Calculated properties

## hexagonal chromium monotelluride, (0001) plane strained biaxially by +2%, remaining dimensions unchanged
PBEsol results
remark: not the ground state
DOS near EF (about ±0.2 eV): 1.214 states/eV per atom
mean Fermi speed: 3.028 10⁵ m/s
maximum spin magnetic moment on a single atom: 3.733 μ_B
observed: unstrained CrTe (NiAs type, P63/mmc): ordered moment = 2.45 μB (for Cr)

## copper, at 6 GPa
PBEsol results
DOS near EF (about ±0.2 eV): 0.290 states/eV per atom
mean Fermi speed: 11.08 10⁵ m/s
free-carrier plasma energy averaged over all directions: 9.261 eV
ρ0λ averaged over transport directions: 6.391 10⁻¹⁶ Ω m²
observed: Cu (Fm-3m) at ambient pressure: plasma energy = 9.3 eV (optical constants)